Simulation summary

At the r²SCAN level, Mg<sub>2</sub>Pt<sub>5</sub>Si<sub>3</sub> (Cmc2<sub>1</sub>, #36) shows a shortest Pt–Si bond length of 2.38 angstrom, a shortest Mg–Si bond length of 2.70 angstrom and a shortest Mg–Pt bond length of 2.75 angstrom. According to r²SCAN, Li<sub>2</sub>CdPb (F-43m, #216) has a shortest Li–Cd bond length of 3.00 angstrom, a shortest Li–Li bond length of 3.00 angstrom and a shortest Li–Pb bond length of 3.00 angstrom. At the r²SCAN level, Y<sub>4</sub>ScP<sub>5</sub> (I4/m, #87) shows a shortest Sc–P bond length of 2.73 angstrom and a shortest Y–P bond length of 2.80 angstrom. According to r²SCAN, Fe<sub>2</sub>CoZn (P4/mmm, #123) has a shortest Fe–Co bond length of 2.55 angstrom and a shortest Fe–Zn bond length of 2.55 angstrom.